DFT results

According to r2SCAN meta-GGA, LaFeGa (C2/m) has a d_NN(Fe–Fe) of 2.47 Å, a NN Fe–Ga separation of 2.49 Å and a NN La–Fe separation of 2.74 Å.

According to r2SCAN meta-GGA, Li4PbSnO6 (C2) has a formation energy per atom of -1.81 eV per atom.

At the r2SCAN+rVV10 level, C16H12N4O2S (P-1) shows a ΔE(VB1–VB2) of 0.00 eV.

According to r2SCAN meta-GGA, V12Ge3Sb (Pmmm, no. 47) has a total magnetic moment per atom of 0.06 μ_B/atom.